{"compound": "(0001) surface of β-Si3N4 terminated by OH (6.0 nm⁻²) and NH (6.0 nm⁻²)", "system": "etch step (*N)2(*NH)Si(OH) + H2O(g) → (*N)(*NH)Si(OH)2 + *NH (H2O breaking the Si-N back bond (to *N)), simulation cell of 1.50 nm²", "method": "r2SCAN+rVV10", "remark": "the surface is metastable, as it has a lower form; charges from the smooth valence density", "Σq_Bader (gas-derived atoms, products adsorbed) [e]": -0.35}